Computed values

At the MACE-MPA-0 (machine-learned potential) level, a neutral Zr vacancy in Zr2Ti3N5 (C2/m) (30-atom cell, from the pure elements) shows a formation energy E_f of 2.82 eV.
At the DFT-PBEsol level, neutral Vac_B (6-fold site) in alpha-B (relative to the pure elements, supercell of 48 atoms) shows a formation energy E_f of 4.32 eV.
According to DFT-PBEsol, neutral Sn_Co in shandite Sn2Co3S2 (relative to the pure elements, supercell of 28 atoms) has a formation energy E_f of 3.55 eV.
At the DFT-PBE level, neutral Vac_Ru in RuTaN (P4/nmm) (relative to the pure elements, supercell of 24 atoms) shows a formation energy E_f of 0.51 eV.
At the DFT-PBEsol level, neutral Cu_i in Pb3SSeTe (P3m1) (relative to the pure elements, supercell of 24 atoms) shows a formation energy E_f of 1.01 eV.
At the MACE-MPA-0 (machine-learned potential) level, a neutral Sn vacancy in SnGe (Fmmm) (under +3% of biaxial strain in the (001) plane, 36-atom cell, Sn-rich) shows a formation energy E_f of 0.66 eV.
According to DFT-PBE, a neutral O vacancy (site 1 of 2) in Rb3TaO8 (I-42m) (24-atom cell, from the pure elements) (remark: doubtful: it includes the strain energy of another functional's geometry) has a formation energy E_f of -0.13 eV.
At the DFT-PBE level, neutral Hf_Sb in HfSrSb2Te2 (P4mm) (relative to the pure elements, supercell of 24 atoms) shows a formation energy E_f of 0.09 eV.
At the LAK level, neutral Vac_Zr in ZrHfO4 (C2/m) (relative to the pure elements, supercell of 36 atoms) (remark: doubtful: it includes the strain energy of another functional's geometry) shows a formation energy E_f of 18.93 eV.
According to DFT (LDA), neutral Vac_Sc (site 2 of 3) in AlIn3Sc3N7 (Cm) (relative to the pure elements, supercell of 28 atoms) (remark: doubtful: it includes the strain energy of another functional's geometry) has a formation energy E_f of 9.35 eV.
At the PET-OMAD-S (machine-learned potential) level, neutral Vac_Sr in B2 CdSr (supercell of 32 atoms, under strontium-rich conditions) shows a formation energy E_f of 2.00 eV.
At the PET-OMAD-S (machine-learned potential) level, neutral P_In (site 3 of 4) in Ga3In4P6As (Cm) (relative to the pure elements, supercell of 28 atoms) shows a formation energy E_f of 1.75 eV.
At the DFT-PBEsol level, neutral Vac_Rh in RhLi4H4 (I4/m) (relative to the pure elements, supercell of 36 atoms) shows a formation energy E_f of 1.67 eV.
At the SevenNet-l3i5 (machine-learned potential) level, a neutral Zn interstitial in MgZn3O4 (P3m1) (32-atom cell, from the pure elements) shows a formation energy E_f of 3.40 eV.
According to DFT-PBEsol, neutral Vac_W (next to 3 C and 3 N) in W2NbC2N (P3m1) (relative to the pure elements, supercell of 24 atoms) (remark: doubtful: it includes the strain energy of another functional's geometry) has a formation energy E_f of 5.56 eV.
According to LAK, neutral Vac_N (next to 3 Ge and 1 Si) in Ge3Si3N8 (R-3m) (relative to the pure elements, supercell of 28 atoms) (remark: doubtful: it includes the strain energy of another functional's geometry) has a formation energy E_f of 4.33 eV.